DFT results

With GGA-PBEsol, we obtain for Co2WGe2 [Fmmm] an average volume per atom of 13.2 Å^3/atom.